{"formula": "bixbyite indium(III) oxide", "sg": "Ia3̄", "case": "indium-site manganese, charge 0, spin 2, on the In site with 6 O at a mean 2.19 Å, about C2 symmetry, nucleus: In with 6 O at 2.14 to 2.20 Å, 3.39 Å from the atom with the most spin, mean of 2 alike", "xc": "HSE06", "remark": "the isotropic part lacks core polarization", "A(¹¹⁵In) principal value (smallest in magnitude) [MHz]": 8.55, "indium-115 hyperfine tensor eigenvalue with the second-largest absolute value [MHz]": 9.16, "principal ¹¹⁵In hyperfine coupling constant of largest magnitude [MHz]": 10.4}